Calculated properties

Within HSE, Ag on the Si site in 3C-silicon carbide (space group No. 216) (3C polytype, charge -1, spin 1, about C3v symmetry, nucleus: C with 4 Si at 1.87 to 1.89 Å, 2.91 Å from the atom with the most spin, mean of 3 alike) is found to have a ¹³C isotropic hyperfine parameter a_iso of 3.57 MHz, a ¹³C anisotropic hyperfine parameter b (A∥ = a + 2b) of 1.23 MHz, an integrated spin magnetization in the atom's Voronoi volume of 0.020 electrons, a s-orbital spin population in the atom's PAW sphere of 0.001 electrons and an atomic p spin population ρp (PAW sphere) of 0.012 electrons.
A defect pair of Be on a lattice site and the vacancy in diamond (carbon) (charge -2, spin 1, about C3v symmetry, nucleus: C with 4 C at 1.54 to 1.56 Å, 2.47 Å from the atom with the most spin, mean of 3 alike) was studied in DD-PBE0 on HSE06 geometries, where its ¹³C isotropic hyperfine parameter a_iso equals 11.7 MHz, its ¹³C anisotropic hyperfine parameter b (A∥ = a + 2b) equals 1.67 MHz and its integrated spin magnetization in the atom's Voronoi volume equals 0.025 electrons.